According to PBE, AuLi<sub>5</sub>Cl<sub>6</sub> (gold lithium chloride) [R3, no. 146] (ε_[0001] = -1.2%, uniaxial) has an effective mass of electrons of 0.60 m_e.

According to PBE, Ca<sub>2</sub>ZrHfO<sub>6</sub> (calcium zirconium hafnium oxide) [P4mm, no. 99] has an effective mass of electrons of 0.67 m_e.